Simulation summary

We ran r2SCAN on Cd₃Mg₃Se₂Te₄ in No. 8 and found that its directionally averaged hole effective mass (harmonic mean) is 0.414 m_e.

We ran PBEsol on CrPtF₆ in No. 163 (lattice fixed to that of CoPtF₆) and found that its highest spin moment of any atom is 2.448 μB.